Crystal; Space group; Case; Theory; Remark; Result
Hg3S2Se(010) surface; #36; 3.6 Å thick layer; HSE06; -; calculated bandgap 1.68 eV
La9InAl2 intermetallic; #123; -; vdW-DF-cx; -; D(E) averaged from about 0.4 eV below to about 0.4 eV above E_F 1.260 states/eV per atom
MgZrGa6; P4/mmm; neutral Mg vacancy, 32-atom cell; GGA-PBEsol; -; D(E) averaged from about 0.4 eV below to about 0.4 eV above E_F 0.376 states/eV per atom
cobalt gold antimonide Co3AuSb12; #148; -; MS-B86bl; -; D(E) averaged from about 0.4 eV below to about 0.4 eV above E_F 0.426 states/eV per atom
cadmium germanium nitride (CdGeN2); #122; Ag-for-Cd substitution (Ag_Cd), 10% Ag-doped; GGA-PBEsol; -; "net spin magnetization integrated over the cell 1 μ_B; maximum local spin moment 0.261 μ_B"
TlCr5Se8; C2/m; neutral Se-on-Cr antisite (site 1 of 3), 28-atom cell; PBEsol+DMFT; -; "largest long-lived d-shell local moment in the paramagnetic state 3.278 μ_B; largest instantaneous d-electron local moment 3.490 μ_B"
NiPtBi2; P-3m1; (10-10) surface, 11.1 Å film; HSE06; -; D(E) averaged from about 0.2 eV below to about 0.2 eV above E_F 0.420 states/eV per atom
LiLa2O3H(010) surface; #71; 9.3 Å thick layer; N12-SX; -; calculated bandgap 2.92 eV
2H-elemental silicon; -; substitutional Co impurity (Co_Si), 1/36 substitution; PBEsol+U; doubtful; "net spin magnetization integrated over the cell 1 μ_B; maximum local spin moment 1.111 μ_B"
LaRhPd2Al4; R-3m; neutral Pd-on-Rh antisite, 32-atom cell, from the pure elements; r2SCAN+SOC; -; formation energy 0.48 eV
YbCo2 intermetallic; #227; Ni-for-Co substitution (Ni_Co), 1/16 substitution; GGA-PBEsol; doubtful; substitutional energy -0.26 eV
Ti2Sn3SSe9; #1; neutral vacant Sn site (Va_Sn) (site 2 of 3), 30-atom supercell, referenced to the pure elements; rVV10; -; formation energy 2.54 eV
YbCuBi intermetallic; #186; (10-10) surface, 4.0 Å thick layer; r²SCAN; -; "mean nearest-neighbor separation 2.683 Å; z_max − z_min of the slab's atomic positions 2.771 Å; separation of the closest pair of atoms 2.552 Å"
Sr2FeNiO6; Fm-3m; neutral Ni vacancy, 40-atom cell; r2SCAN+rVV10; -; "D(E) averaged from about 0.4 eV below to about 0.4 eV above E_F 0.544 states/eV per atom; net spin magnetization integrated over the cell 18.31 μ_B; maximum local spin moment 2.907 μ_B"
Cu7Zn; Fm-3m; Ga substituting for Zn, 1 in 4; r2SCAN+SOC; -; substitutional energy -0.13 eV
TiPdNiSn; F-43m; -; MS2; -; D(E) averaged from about 0.4 eV below to about 0.4 eV above E_F 0.590 states/eV per atom